With r2SCAN+rVV10, we obtain for the etch step (*O)3Si(CH3) + HF(g) → (*O)3SiF + CH4(g) (HF replacing CH3) on single-silanol-terminated (101) surface of α-cristobalite SiO2 with a hydroxyl density of 4.9 nm⁻² (1.63 nm² cell) (remark: this method missed its lab check on barriers) an E_a (from the adsorbed state) of 2.10 eV, an E(TS) − E(separated reactants) of 1.47 eV and a reverse activation energy relative to the adsorbed products of 2.96 eV.